[r2SCAN ΔSCF] amorphous InGaZnO4, In atom (with a share of the trapped electrons; neighbours O at 2.11, 2.17 and 2.25 Å; nearest metal Zn at 2.56 Å; 3.93 Å from the defect) at interstitial H (charge -1; as a hydroxyl; nearest metals Ga at 2.3 Å, In at 2.4 Å, Ga at 2.4 Å, Ga at 2.6 Å and In at 3.0 Å) (remark: not checked against measurements; a learned potential made the glass; metals trap two of the electrons, and in HSE06 such forms are almost never as stable as charge +1; includes a lasting rearrangement of the glass; without the cell's charged background, about 0.2 eV higher per unit of positive charge): core-level In 3d binding-energy shift (relative to its element's mean in the defect-free film) = -0.40 eV